compound, symmetry, system, method, remark, defect formation energy [eV]
MgAl2GeN4, Pm, "neutral Ge_i defect, supercell size: 32 atoms, reference: pure elements", DFT (LDA), doubtful: it includes the strain energy of another functional's geometry, 7.41
InAlPSb, Pmm2, "neutral Sb_P defect (site 2 of 3), supercell size: 24 atoms, reference: pure elements", MACE-MPA-0 (machine-learned potential), -, 0.83